DFT results

Q: What does DFT-HSE06 give for Ba3Bi2O7 [I4/mmm, No. 139]?
A: The DOS within ~0.4 eV of EF is 0.107 states/eV per atom.

Task: estimate the PET-OMat-S (machine-learned potential) result for Mg2Pt9Ru [P4/mmm].
Answer: isotropic shear modulus μ (Hill approximation) 78.67 GPa, Young's modulus (Voigt–Reuss–Hill average) 208.2 GPa, elastic constant C11 271.1 GPa, elastic constant C12 165.1 GPa, elastic constant C13 156.0 GPa and elastic constant C33 273.1 GPa

Task: estimate the DFT-r2SCAN result for CoPt2Pd5 [I4/mmm, No. 139] (in the ferromagnetic phase).
Answer: cell volume per atom 14.7 Å3/atom

Q: What does DFT (LDA) give for Ag2FeCuAs2O8 [P-4, No. 81]?
A: The DOS within ~0.4 eV of EF is 0.352 states/eV per atom, the spin polarisation near the Fermi level is -36.95 % and the largest local magnetic moment (spin contribution) is 3.688 Bohr magnetons.

Q: What does DFT-r2SCAN give for SrMg4Ag5 [P4/mmm, No. 123] (remark: doubtful)?
A: The DOS within ~0.2 eV of EF is 0.405 states/eV per atom.

Task: estimate the MVS result for Mg2Sc2Ti [I4/mmm, No. 139].
Answer: DOS within ~0.2 eV of EF 0.598 states/eV per atom

Task: estimate the DFT-r2SCAN result for TaW3Si8 [C2/m, No. 12].
Answer: shortest Ta–neighbor distance in the first coordination shell 2.630 Å and maximum first-shell Ta–neighbour separation r_max 2.649 Å

Task: estimate the HSE06+D3(BJ) result for Zr3Se2 [I4/mmm, No. 139].
Answer: lowest ω_opt(Γ) (< 0 if imaginary) 94.99 cm^-1

Q: What does PET-OMat-S (machine-learned potential) give for CoMnNi4 [Pm, No. 6]?
A: The isotropic shear modulus μ (Hill approximation) is 77.98 GPa, the Young's modulus (Voigt–Reuss–Hill average) is 197.6 GPa, the Poisson's ratio (Hill) is 0.267, the longitudinal sound velocity vl (polycrystalline) is 5.319 km/s, the transverse wave speed cT in a polycrystalline solid is 2.999 km/s and the elastic Debye temperature θD is 444.9 K.

Task: estimate the MACE-MPA-0 (machine-learned potential) result for C10H8I2N2Pd [C2/c, No. 15] (remark: doubtful: it includes the strain energy of another functional's geometry).
Answer: E_f -0.09 eV per atom

Task: estimate the revM11 result for CsRbAgBi [P21/m].
Answer: calculated Eg (direct) 4.864 eV

Task: estimate the DFT-r2SCAN result for La6O6SeS2 [P-31m] (on the lattice of Yb6O6SeS2).
Answer: elastic constant C33 347.8 GPa, elastic constant C44 114.4 GPa, Poisson's ratio (Hill) 0.406, longitudinal sound velocity vl (polycrystalline) 6.769 km/s, transverse wave speed cT in a polycrystalline solid 2.688 km/s and elastic Debye temperature θD 362.8 K